Simulation summary

HSE06 gives ordered RbTa0.5Nb0.5O3 (Imm2) (lattice fixed to that of K2TaNbO6) a calculated Eg^dir of 3.486 eV.